Simulation summary

monoclinic HfO2 (space group P21/c), Ru on Hf's site, charge -1, spin 1/2, about C1 symmetry, nucleus: Hf with 7 O at 2.04 to 2.24 Å, 3.15 Å from the atom with the most spin
functional: HSE06 hybrid DFT
remark: hardly checked against measurements for such a metal; the isotropic part lacks core polarization
isotropic component of the ¹⁷⁷Hf hyperfine tensor: 17.4 MHz
b(¹⁷⁷Hf) in A∥ = a + 2b: 0.54 MHz